First-principles data

## Ga2InTi6 (space group C2/m)
r2SCAN meta-GGA results
incompressibility: 114 GPa

## (1 0 0) NbTi3N4 surface (space group Pm-3m)
r2SCAN meta-GGA results
remark: on the TiN side of (100), O next to Ti, H to N
final-state energy for H2O dissociation onto adjacent sites (r2SCAN): -0.67 eV

## B-V2O5, element: O, face: (1 0 0)
r²SCAN+U results
formation energy of a surface O vacancy: 1.85 eV

## In2CuLiS4 (space group I-4)
r²SCAN+rVV10 results
net magnetization: 0.00 Bohr magnetons per atom

## Ni16Dy6Ge7 (space group Fm-3m)
r2SCAN meta-GGA results
mean atomic volume: 14.3 Å^3/atom

## ScZn2CuO4 (space group P-3m1)
r2SCAN meta-GGA results
shear modulus of elasticity: 46 GPa
E: 124 GPa

## TiCs3S3 (space group C2/m)
r2SCAN meta-GGA results
calculated energy band gap: 0.47 eV

## In2BiP (space group I-42d)
r²SCAN+rVV10 results
net magnetization: 0.00 Bohr magnetons per atom

## RuLaCa2O6 (space group Pc), neutral vacant O site, at the O-rich extreme
r2SCAN meta-GGA results
ΔEf: 4.36 eV

## (0 0 1) PbNi4Ta surface (space group P4/nmm), slab: large
r2SCAN meta-GGA results
hydrogen adsorption energy calculated with the r²SCAN functional: -0.41 eV
sulfur adsorption energy calculated with the r²SCAN functional: -0.40 eV
E_ads(H) − E_ads(S) (r2SCAN): -0.01 eV

## FeGe (space group Immm)
r2SCAN meta-GGA results
enthalpy of formation: 0.00 eV atom⁻¹

## Y4LaBaO8 (space group Pmc21)
r2SCAN meta-GGA results
net magnetization: 0.00 Bohr magnetons per atom